Computed values

## Li3Y3MnS8 (R-3m, no. 166)
r2SCAN results
ΔE to next VB (same spin): 0.00 eV

## ZnGa4Al7 (P-3m1)
r2SCAN results
CIE L*: 97
a*: 0.00
CIELAB b*: 0.00
chroma (C*ab): 1